Calculated properties

* InGa3Se4 (P3m1): PBE+D3(BJ) volume 25.7 Å3/atom
* ordered Ga0.75Al0.25N (Amm2), +2% uniaxial strain along [010]: LDA harmonic mean of the directional hole effective masses 0.450 mₑ
* Tl2SnCl6 (thallium tin chloride) (Fm-3m), +1.6% biaxial strain in the (110) plane, other dimensions held: PBE (remark: doubtful) harmonic mean of the directional hole effective masses 1.923 mₑ
* tetragonal Si2W (I4/mmm), -1.2% uniaxial strain along [110]: PBEsol electronic DOS in a window of about ±0.2 eV centered on the Fermi energy 0.086 states/eV per atom, strain energy 2.936 meV per atom, tension-positive uniaxial stress -5.897 GPa
* IrNiSi (F-43m): MACE-MPA-0 (machine-learned potential) min. optical phonon freq. at Γ (imag. as negative) 126.3 cm^-1
* Ca2ClN (R-3m), -2% uniaxial strain along [0001]: r2SCAN average high-frequency dielectric constant 4.348
* ordered Sn0.5625Si0.4375 (Cm), +2.4% biaxial strain in the (001) plane: MACE-MPA-0+D3(BJ) (machine-learned potential) volume 27.9 Å3/atom
* Hf-Au-Al compound HfAuAl (F-43m): PET-OMat-S (machine-learned potential) bulk modulus B 128 GPa